Calculated properties

| Formula | Case | Functional | Remark | Result |
|---|---|---|---|---|
| O vacancy near the interface of SiO2 with the polar basal-plane faces of 4H-SiC, model 3 | 4.4 Å into the amorphous SiO2 from interface 2, the C face, (000-1), of 4H-SiC against SiO2, at a site bonded to 2 Si, Fermi level at the VBM of 4H-SiC, against O2 molecules | HISS | one site in one model; not checked against measurements | formation energy (charge +2) 6.02 eV; formation energy (charge +1) 6.87 eV; formation energy (charge 0) 5.67 eV |
| sapphire (Al2O3) | Ni_Al defect, charge -1, spin 1, about C3 symmetry, nucleus: Al with 6 O at 1.82 to 1.98 Å, 3.52 Å from the atom with the most spin, mean of 3 alike | hybrid DFT (HSE06) | the isotropic part lacks core polarization | isotropic ²⁷Al hyperfine coupling a 1.25 MHz; axial ²⁷Al hyperfine coupling b (A∥ = a + 2b) 0.48 MHz |